- bare 2×2-reconstructed Si(111) containing adatoms and rest atoms, following fluorine adsorption to 7.8 × 10¹⁴ cm⁻², 1.53 nm² supercell: r2SCAN+rVV10 (remark: a rebuilt layer, which a real surface needn't reach; from a provisional projection) mean F-Si ICOHP (added F bonded to 1 Si) -8.22 eV, mean F-Si bond order ICOBI (added F bonded to 1 Si) 0.67
- β-Si3N4(10-10) with 4.5 NH2 and 4.5 NH per nm², after adsorbing 0.8 HF per nm², 1.32 nm² cell: r2SCAN+rVV10 (remark: from a provisional projection) mean F-Si ICOHP (added F bonded to 1 Si) -8.14 eV, mean F-Si bond order ICOBI (added F bonded to 1 Si) 0.59